Q: What does SCAN+rVV10 give for SrFeO2 [Cmcm] (remark: doubtful: it includes the strain energy of another functional's geometry)?
A: The E_form is -2.25 eV per atom.

Task: estimate the r2SCAN result for CMo2 [P-3m1].
Answer: atomic volume 12.5 Å³ per atom

Q: What does r2SCAN give for Ta2Si [I4/mcm]?
A: The a is 6.172 angstrom, the c is 5.044 angstrom, the mass density is 13.48 g cm⁻³, the nearest-neighbor distance averaged over all atoms is 2.595 angstrom and the mean nearest-neighbour (NN) distance of tantalum for a coordination number of 15 is 3.016 angstrom.
Measurements on it find a = 6.157, c = 5.04 Å (CuAl2 type) and a density of 13.54 g/cm³ (X-ray).

Q: What does r2SCAN give for ordered Mg0.5Zn0.5CN2 [R-3m] ((2,2) superlattice)?
A: The hole eff. mass (directional harmonic avg.) is 1.608 m_0.

Q: What does HSE06 give for a sheet of PbSnSe2 (two monolayers stacked with a 180° twist, lead above tin)?
A: The calculated energy gap is 0.00 eV.

Q: What does PBEsol give for ordered Mo0.5W0.5BO4 [P-4] ((1,1) superlattice)?
A: The atomic volume is 14.6 Å³ per atom.

Q: What does HSE12 give for CaCdP [C2/m]?
A: The photon energy at which the absorption coefficient reaches 10 μm⁻¹ is 2.563 eV, the reflectance at 589 nm is 31.97 %, the real part of the complex refractive index at 589 nm is 3.602, the k at 589 nm is 0.001, the real part of the complex refractive index at 193 nm is 1.101 and the k at 193 nm is 1.881.

Task: estimate the PBEsol result for LaKF4 [P4/mmm].
Answer: E_form -3.75 eV per atom